Calculated properties

formula & method & interface energy [J m-2] \\
\hline
IrSn/diamond(110) Schottky contact & r²SCAN & 4.30 \\
Er$_5$Si$_3$/Ga$_2$AsP(001) Schottky contact & r²SCAN & -1.18 \\
Sc2Pt on SiGe(001) & r²SCAN & -0.08 \\
NiGa/InAs(110) Schottky contact & r²SCAN & 0.93 \\
Hf/AlGaN$_2$(10$\bar{1}$0) Schottky contact & r²SCAN & -1.71 \\
NiP/ZnTe(001) Schottky contact & r²SCAN & 1.12 \\
PdSn3 on 6H-SiC(000-1) & r²SCAN & 1.65 \\
Zr$_5$Ge$_3$/CdTe(110) Schottky contact & r²SCAN & 0.52 \\